Cu<sub>2</sub>CdSiSe<sub>2</sub>Te<sub>2</sub> in C2
functional: HSE06
computed band-gap energy: 1.4 eV

ScNb<sub>5</sub> in Cmmm
functional: HSE06
computed band-gap energy: 0.0 eV